AsPb$_4$Sb$_3$Sr$_2$ (Cm) by DFT-r2SCAN (remark: without LO-TO splitting) -> top zone-centre optical mode 153 cm^-1